First-principles data

Lu2AgC in R-3m, rhombohedral; HISS; average volume per atom: 19.8 Å³/atom